Formula & Symmetry & Method & Result & experiment \\
\hline
SnAuLaSr & F$\bar{4}$3m & r2SCAN & calculated VBM–CBM gap 0.0 eV & - \\
Ni8Ge2Sb & C2/m & r2SCAN & V/N 12 Å3/atom & - \\
U2O5 & C2/c & r2SCAN+U & electron effective mass along [001] 1.6 mₑ; conduction-band effective mass along b 2.3 mₑ & - \\
Na$_3$O$_3$N & I4cm & r2SCAN & hull distance 30 meV per atom; energy of cohesion 3.47 eV/atom; density 2.40 g/cm³ & Na3O3N (anti-perovskite type, Pm-3m): density = 2.2 g/cm³ (measured density) \\
PtGeS4 & C2/m & r2SCAN + SOC & energy separation of the spin-split valence bands 0.00 meV; spin-splitting coefficient α$_{VB}$ 0.00 eV Å; magnitude of the conduction-band spin splitting 0.00 meV; spin-splitting strength α in the conduction band 0.00 eV Å & - \\
Fe$_2$La$_2$S$_5$ & Cmc2$_1$ & r2SCAN & modulus of rigidity 34.2 GPa; Young modulus 89.5 GPa; Poisson's ratio ν 0.31; density 4.90 g/cm³; modulus of hydrostatic compression 77.5 GPa; universal anisotropy index A^U 0.11 & density = 4.84 g/cm³ (orthorhombic, X-ray density, X-ray diffraction) \\
CoAg$_7$F$_{12}$ & P$\bar{1}$ & r2SCAN+U & 45 component of the elastic stiffness tensor in Voigt notation -0.8 GPa; 46 component of the elastic stiffness tensor in Voigt notation 0.4 GPa; 56 component of the elastic stiffness tensor in Voigt notation 2.2 GPa & - \\
ScCoSi2 & Cmcm & r2SCAN & E$_f$ -0.7 eV/atom & - \\
C$_{11}$H$_{14}$N$_2$O$_4$ & P2$_1$ & HSE06 & calculated smallest direct band-gap energy E$_g$,dir 2.89 eV; calculated band gap including spin-orbit coupling 2.89 eV & - \\
AgKB$_2$Cl$_8$ & R$\bar{3}$ & r2SCAN shifted to the HSE06 gap & zero-frequency electronic refractive index 1.72; electronic contribution to the dielectric constant 2.97; real part of the complex refractive index at 589 nm 1.75; double refraction at long wavelengths 0.003; birefringence at 589 nm 0.003; Abbe's number 50 & - \\
L12-ordered Ni$_3$Co & - & r2SCAN & free-carrier plasma frequency 7.16 eV; root mean square (RMS) electron velocity on the Fermi surface 3.99 ×10⁵ m/s; ρλ 5.25 ×10⁻¹⁶ Ω m²; charge-current spin polarization P$_j$ 46 % & - \\
MoTa$_3$ & P2$_1$/m & r2SCAN & 46 component of the elastic stiffness tensor in Voigt notation 8.8 GPa & - \\
K4ThPa3O12 & Im-3m & r2SCAN & D(E$_F$) with spin-orbit interaction 0.20 per eV per atom & - \\
EuLa$_3$O$_4$Cl$_4$ & Pmm2 & r2SCAN & E$_f$ -3.3 eV/atom & - \\
Ti$_2$Zr$_2$C$_3$ & C2/m & r2SCAN & incompressibility 186 GPa & - \\
ScCrNi4 & F-43m & r2SCAN & average Sc Bader charge 1.56 e; average Cr Bader charge 0.60 e; average Ni Bader charge -0.54 e & - \\